compound & symmetry & functional & result \\
\hline
tantalum tungsten molybdenum selenide TaWMo2Se8 & #187 & r2SCAN+rVV10 & density of states N(E) averaged over approximately EF ± 0.4 eV 0.199 states/eV per atom \\
InAlB2N4 & #156 & LDA & electron band mass 0.42 m_e \\